Calculated properties

TiO₂:In (rutile, 2 In_Ti + 1 V_O in 16 f.u.), lowest-energy arrangement identified, zero stress, space group P1, ideal rutile cell setting with a ≤ b
functional: PBEsol
remark: the same calculation in r2SCAN+rVV10 missed its lab check; the rutile cell can't hold a distortion that may lower it; undoped rutile TiO2 comes out much too soft
frequency of the soft mode polarized along a: 218 cm⁻¹
frequency of the soft mode polarized along b: 127 cm⁻¹
soft-mode frequency along the c axis: 64 cm⁻¹
relative contribution of the soft mode to the lattice dielectric constant along a: 0.19
relative contribution of the soft mode to the lattice dielectric constant along b: 0.13
ratio of the soft-mode dielectric strength to the ionic permittivity along c: 0.52

a single Hf adatom at a B step (with a triangular microfacet) of Ti(0001)
functional: transition-state theory on r²SCAN+rVV10 with PBEsol's prefactor
remark: this method missed its lab check on barriers; the adatom is metastable, as it's lower once it enters or rearranges the surface
hop-over (roll-over) step-descent rate per path at 25 °C: 2.4e-13 s⁻¹
hop-over (roll-over) step-descent rate per path at 100 °C: 2.2e-08 s⁻¹
hop-over (roll-over) step-descent rate per path at 250 °C: 0.0099 s⁻¹
hop-over (roll-over) step-descent rate per path at 400 °C: 13 s⁻¹

reaction Ru(CH2CHCH2)2(cod)* → Ru(CH2CHCH2)(cod)* + CH2CHCH2* on Ru(0001) precovered with 7.5 NH per nm², 1.59 nm² cell, cod: 1,5-cyclooctadiene
functional: rev-vdW-DF2
remark: this method missed its lab check on clean surfaces' barriers; the layer has a lower arrangement that the search missed
ETS − EIS, with the adsorbed reactant as initial state: 1.32 eV
apparent activation barrier, referenced to the gas-phase reactant: 0.51 eV

non-crystalline Ga-Zn oxide of metal composition Ga:Zn = 1:5, Zn atom (bonded to 4 O at 1.92 to 2.13 Å), quenched structure 5, no defects
functional: HSE06 on r²SCAN geometries
remark: such values missed their lab check; a learned potential made the glass
C_Q (e²qQ/h) of ⁶⁷Zn: 29.5 MHz